Computed values

Compound, Symmetry, Case, Theory, Remark, Result
ReSi, P213, r2SCAN structure, PBEsol + Boltzmann transport with a constant relaxation time, the same calculation in r2SCAN missed its lab check on Hall coefficients for a constant mean free path; the mean Hall coefficient's sign depends on the scattering that is assumed, weak-field ordinary Hall coefficient at 295 K -0.419 ×10⁻¹⁰ m³/C
PuNi3-type YIr₃, -, r2SCAN-relaxed structure, HSE06 + Boltzmann transport with a constant relaxation time, the same calculation in r2SCAN missed its lab check on Hall coefficients for a constant mean free path, "ordinary RH at 295 K (H ∥ a, low-field limit, negative if electron-like) 3.80 ×10⁻¹⁰ m³/C; low-field ordinary RH (295 K, H ∥ c) 2.04 ×10⁻¹⁰ m³/C; ordinary Hall effect (OHE) coefficient averaged over orientations at 295 K (weak field, negative for electrons) 3.21 ×10⁻¹⁰ m³/C"
HfIr₃B₄, P6₃/m, r2SCAN-relaxed structure, r2SCAN + Boltzmann transport with a constant relaxation time, this method missed its lab check on Hall coefficients for a constant mean free path; so anisotropic that a polycrystal's value can lie far from the mean, "ordinary RH at 295 K (H ∥ a, low-field limit, negative if electron-like) -5.48 ×10⁻¹⁰ m³/C; low-field ordinary RH (295 K, H ∥ c) 0.812 ×10⁻¹⁰ m³/C; ordinary Hall effect (OHE) coefficient averaged over orientations at 295 K (weak field, negative for electrons) -3.38 ×10⁻¹⁰ m³/C"
Mo₃S₄, R3̄, r2SCAN-relaxed structure, PBEsol + Boltzmann transport with a constant relaxation time, the same calculation in r2SCAN missed its lab check on Hall coefficients for a constant mean free path; the mean Hall coefficient's sign depends on the scattering that is assumed, "ordinary RH at 295 K (H ∥ a, low-field limit, negative if electron-like) -3.27 ×10⁻¹⁰ m³/C; low-field ordinary RH (295 K, H ∥ c) 8.93 ×10⁻¹⁰ m³/C; ordinary Hall effect (OHE) coefficient averaged over orientations at 295 K (weak field, negative for electrons) 0.799 ×10⁻¹⁰ m³/C"